First-principles data

crystal; system; theory; remark; common logarithm of the equilibrium binding constant at 25 °C
aqueous-phase ligand substitution ([Cu(H2O)4]⁺ + CH4N2O → [Cu(CH4N2O)(H2O)2]⁺ + 2 H2O); ligand, in any protonation state: urea; LC-ωPBE-D3(BJ)/SMD//B3LYP-D4 with no outer waters; "the same calculation in ωB97M-V/SMD missed its lab check; the method's mean absolute error on like measurements is 8.8 log units"; 2.2
reaction [In(H2O)6]³⁺ + C6H5O⁻ ⇌ [In(C6H5O)(H2O)5]²⁺ + H2O in aqueous solution; ligand, in any protonation state: phenolate; DLPNO-CCSD(T)/CBS//B3LYP-D4 plus ωB97M-V/SMD solvation with no outer waters; "the same calculation in ωB97M-V/SMD missed its lab check; the method's mean absolute error on like measurements is 9.5 log units"; 16.1
[Fe(H2O)6]²⁺ + CH2N5⁻ = [Fe(CH2N5)(H2O)5]⁺ + H2O (aqueous); ligand, in any protonation state: 5-aminotetrazolate; PBE0-D3(BJ)/SMD//B3LYP-D4 with no outer waters; "the same calculation in ωB97M-V/SMD missed its lab check; the method's mean absolute error on like measurements is 8.8 log units"; 5.4
aqueous complexation reaction [Ga(H2O)6]3+ + CH5N = [Ga(CH5N)(H2O)5]3+ + H2O; ligand, in any protonation state: methylamine; ωB97M-V/SMD//B3LYP-D4 with 12 explicit outer waters plus a DLPNO-CCSD(T) correction found without them; "the same calculation in ωB97M-V/SMD missed its lab check; the method's mean absolute error on like measurements is 2.3 log units"; 7.7